formula, space group, system, functional, remark, highest zone-center phonon [cm-1]
GaAlAsSb, P3m1, keeping the GaAlPSb lattice, SevenNet-0 (machine-learned potential), without LO-TO splitting, 302
TiBi, Fm-3m, -, MACE-MPA-0 (machine-learned potential), without LO-TO splitting, 201
Al5P2As2Sb, I-4m2, -, PET-OMAD-S+D3(BJ) (machine-learned potential), without LO-TO splitting, 442
PbTi3O8, Cmmm, -, MACE-MPA-0 (machine-learned potential), without LO-TO splitting, 717
GaAlNP, P3m1, "ε_[0001] = +3%, uniaxial", DFT-PBEsol, without LO-TO splitting, 514
Li2TiMoO6, R3, -, PET-OMAD-S+D3(BJ) (machine-learned potential), without LO-TO splitting, 889
LuTaO4, Cmmm, -, DFT-PBEsol, without LO-TO splitting, 808
platinum dioxide (PtO2), -, "freestanding sheet, +0.8% in-plane biaxial strain", PW91, without LO-TO splitting, 559
PtCu5Al2, R-3m, -, EAM (force field), without LO-TO splitting, 295
HfPtS2Se2, Pm, +4.5% shear strain between [010] and [100], r2SCAN+rVV10, without LO-TO splitting, 333
BiGaSeTe2, R3m, -, PET-OMat-S+D3(BJ) (machine-learned potential), without LO-TO splitting, 167
L10 CoPt, P4/mmm, -, DFT-PBE, without LO-TO splitting, 207